Compound	Symmetry	Case	Theory	Minimum Si–N distance at maximum stress among atoms that are neighbors in the unstrained crystal [Å]	max. Si-N interatomic distance at max. stress (zero-strain neighbor list) [Å]
Si3N4	P63/m	β-Si3N4-type structure, in tension along [0001], other stresses relaxed	DFT (r2SCAN)	1.71	1.93